Simulation summary

Task: estimate the r²SCAN+rVV10 result for tetragonal Ag2 Cl7 K3 [I4/mmm].
Answer: states at the Fermi level per eV per atom of its element (Ag 4d) 0.36 and states at the Fermi level per eV per atom of its element (Cl 3p) 0.18

Task: estimate the r2SCAN result for Gd3Ru4Si12 [Cmce].
Answer: states at the Fermi level per eV per atom of its element (Gd 5d) 0.26, states at the Fermi level per eV per atom of its element (Gd 4f) 0.027, states at the Fermi level per eV per atom of its element (Ru 4d) 0.28 and states at the Fermi level per eV per atom of its element (Si 3p) 0.097

Q: What does r2SCAN give for hexagonal Pt1 Rh1 Sn2 Zn3 [P6₃/mmc]?
A: The states at the Fermi level per eV per atom of its element (Rh 4d) is 0.43, the states at the Fermi level per eV per atom of its element (Pt 5d) is 0.19, the states at the Fermi level per eV per atom of its element (Zn 3d) is 0.009, the states at the Fermi level per eV per atom of its element (Sn 5s) is 0.064 and the states at the Fermi level per eV per atom of its element (Sn 5p) is 0.43.

Q: What does r2SCAN give for Sc5Co2Al4 [Pbam]?
A: The states at the Fermi level per eV per atom of its element (Sc 3d) is 0.49, the states at the Fermi level per eV per atom of its element (Co 3d) is 0.40 and the states at the Fermi level per eV per atom of its element (Al 3p) is 0.31.

Q: What does r2SCAN give for NbMnNi14 [P4/mmm]?
A: The states at the Fermi level per eV per atom of its element (Nb 4d) is 0.57, the states at the Fermi level per eV per atom of its element (Mn 3d) is 0.36 and the states at the Fermi level per eV per atom of its element (Ni 3d) is 1.10.

Q: What does r2SCAN give for GdIr2 [Fd-3m]?
A: The states at the Fermi level per eV per atom of its element (Gd 5d) is 0.28, the states at the Fermi level per eV per atom of its element (Gd 4f) is 0.016 and the states at the Fermi level per eV per atom of its element (Ir 5d) is 0.48.

Q: What does r2SCAN give for Sr2Ag3Sn [Cm]?
A: The states at the Fermi level per eV per atom of its element (Sr 4d) is 0.48, the states at the Fermi level per eV per atom of its element (Ag 4d) is 0.042, the states at the Fermi level per eV per atom of its element (Sn 5s) is 0.043 and the states at the Fermi level per eV per atom of its element (Sn 5p) is 0.79.

Q: What does r2SCAN give for tetragonal Bi4 In1 Pd15 [P4/mmm]?
A: The states at the Fermi level per eV per atom of its element (Pd 4d) is 0.45, the states at the Fermi level per eV per atom of its element (In 5s) is 0.064, the states at the Fermi level per eV per atom of its element (In 5p) is 0.19, the states at the Fermi level per eV per atom of its element (Bi 6s) is 0.053 and the states at the Fermi level per eV per atom of its element (Bi 6p) is 0.86.

Q: What does r2SCAN give for orthorhombic Ga2 Hf1 Mn1 [Pnma]?
A: The states at the Fermi level per eV per atom of its element (Hf 5d) is 0.74, the states at the Fermi level per eV per atom of its element (Mn 3d) is 0.76, the states at the Fermi level per eV per atom of its element (Ga 4s) is 0.029 and the states at the Fermi level per eV per atom of its element (Ga 4p) is 0.20.

Q: What does r2SCAN give for rhombohedral Hf2 Ir1 V3 [R-3m]?
A: The states at the Fermi level per eV per atom of its element (Hf 5d) is 0.21, the states at the Fermi level per eV per atom of its element (V 3d) is 0.53 and the states at the Fermi level per eV per atom of its element (Ir 5d) is 0.14.

Task: estimate the r2SCAN result for tetragonal Cu2 F8 K1 [I422].
Answer: states at the Fermi level per eV per atom of its element (Cu 3d) 1.60 and states at the Fermi level per eV per atom of its element (F 2p) 0.88

Q: What does r2SCAN give for W2Cr3Ge [R-3m]?
A: The states at the Fermi level per eV per atom of its element (W 5d) is 0.78, the states at the Fermi level per eV per atom of its element (Cr 3d) is 0.96, the states at the Fermi level per eV per atom of its element (Ge 4s) is 0.026 and the states at the Fermi level per eV per atom of its element (Ge 4p) is 0.11.

Q: What does r²SCAN+rVV10 give for monoclinic Bi7 Sb5 [Cm]?
A: The states at the Fermi level per eV per atom of its element (Bi 6s) is 0.003, the states at the Fermi level per eV per atom of its element (Bi 6p) is 0.009, the states at the Fermi level per eV per atom of its element (Sb 5s) is 0.001 and the states at the Fermi level per eV per atom of its element (Sb 5p) is 0.020.

Q: What does r²SCAN+rVV10 give for LaVSb3 [Pbcm]?
A: The states at the Fermi level per eV per atom of its element (La 5d) is 0.22, the states at the Fermi level per eV per atom of its element (La 4f) is 0.074, the states at the Fermi level per eV per atom of its element (V 3d) is 0.84, the states at the Fermi level per eV per atom of its element (Sb 5s) is 0.023 and the states at the Fermi level per eV per atom of its element (Sb 5p) is 0.24.

Q: What does r²SCAN+rVV10 give for Sr4LaTe5 [I4/mmm]?
A: The states at the Fermi level per eV per atom of its element (Sr 4d) is 0.15, the states at the Fermi level per eV per atom of its element (La 5d) is 1.08, the states at the Fermi level per eV per atom of its element (La 4f) is 0.19, the states at the Fermi level per eV per atom of its element (Te 5s) is 0.001 and the states at the Fermi level per eV per atom of its element (Te 5p) is 0.027.

Q: What does r2SCAN give for tetragonal Cu1 In4 Pd15 [P4/mmm]?
A: The states at the Fermi level per eV per atom of its element (Pd 4d) is 0.71, the states at the Fermi level per eV per atom of its element (Cu 3d) is 0.16, the states at the Fermi level per eV per atom of its element (In 5s) is 0.15 and the states at the Fermi level per eV per atom of its element (In 5p) is 0.14.

Q: What does r2SCAN give for orthorhombic Ag1 Cu1 La2 [Pmc2₁]?
A: The states at the Fermi level per eV per atom of its element (La 5d) is 0.77, the states at the Fermi level per eV per atom of its element (La 4f) is 0.079, the states at the Fermi level per eV per atom of its element (Cu 3d) is 0.053 and the states at the Fermi level per eV per atom of its element (Ag 4d) is 0.030.

Task: estimate the r2SCAN result for Y2Pd3GaAl4 [P-4m2].
Answer: states at the Fermi level per eV per atom of its element (Y 4d) 0.97, states at the Fermi level per eV per atom of its element (Pd 4d) 0.23, states at the Fermi level per eV per atom of its element (Ga 4s) 0.022, states at the Fermi level per eV per atom of its element (Ga 4p) 0.24 and states at the Fermi level per eV per atom of its element (Al 3p) 0.53

Task: estimate the r2SCAN result for orthorhombic B2 Dy1 Ir2 [Fddd].
Answer: states at the Fermi level per eV per atom of its element (Dy 5d) 0.82, states at the Fermi level per eV per atom of its element (Ir 5d) 0.28 and states at the Fermi level per eV per atom of its element (B 2p) 0.20

Task: estimate the r2SCAN result for tetragonal As2 Ca1 Rh1 [I4/mmm].
Answer: states at the Fermi level per eV per atom of its element (Ca 3d) 0.24, states at the Fermi level per eV per atom of its element (Rh 4d) 0.68, states at the Fermi level per eV per atom of its element (As 4s) 0.019 and states at the Fermi level per eV per atom of its element (As 4p) 0.37

Q: What does r2SCAN give for rhombohedral Au8 Mg1 Pd6 [R-3]?
A: The states at the Fermi level per eV per atom of its element (Pd 4d) is 0.33 and the states at the Fermi level per eV per atom of its element (Au 5d) is 0.079.

Q: What does r2SCAN give for monoclinic Ag5 Au5 Mg2 [C2/m]?
A: The states at the Fermi level per eV per atom of its element (Ag 4d) is 0.041 and the states at the Fermi level per eV per atom of its element (Au 5d) is 0.060.

Task: estimate the r2SCAN result for orthorhombic Al1 Y1 Zn1 [Pnma].
Answer: states at the Fermi level per eV per atom of its element (Y 4d) 0.85, states at the Fermi level per eV per atom of its element (Zn 3d) 0.014 and states at the Fermi level per eV per atom of its element (Al 3p) 0.27

Task: estimate the r2SCAN result for cubic Ca1 La1 Mg1 Zn1 [F-43m].
Answer: states at the Fermi level per eV per atom of its element (Ca 3d) 0.58, states at the Fermi level per eV per atom of its element (La 5d) 1.42, states at the Fermi level per eV per atom of its element (La 4f) 0.19 and states at the Fermi level per eV per atom of its element (Zn 3d) 0.010